Simulation summary

Formula & Symmetry & Method & Remark & Highest optical phonon frequency at Γ [1/cm] \\
\hline
orthorhombic Zn2TaN3 & Cmc21 & r2SCAN & without LO-TO splitting & 845 \\
monoclinic CaLaFeCrO6 & Pc & r2SCAN+U & without LO-TO splitting & 729 \\
tetragonal YIr2Si2 & I4/mmm & r2SCAN & without LO-TO splitting & 487 \\
trigonal Ba3Hf2ZrO9 & P-3m1 & r2SCAN & without LO-TO splitting & 791 \\
AgHg2BS4 & Pmn21 & r2SCAN & without LO-TO splitting & 624 \\
orthorhombic SrCu2O3 & Cmmm & PBEsol+U & without LO-TO splitting & 590 \\
monoclinic Mn2TiSe4 & Cm & r2SCAN & without LO-TO splitting & 277 \\
Ti2V4O9 & P-3c1 & r2SCAN+U & without LO-TO splitting & 667 \\
AlSiO3(OH) & P21/c & r2SCAN & without LO-TO splitting & 2966 \\
monoclinic SrTa2O6 (strontium metatantalate) & C2/m & r2SCAN & without LO-TO splitting & 859 \\
orthorhombic Ca2AgGaF8 & Cmmm & r2SCAN & without LO-TO splitting & 559 \\
triclinic RuSi4P4 & P1 & r2SCAN & without LO-TO splitting & 523 \\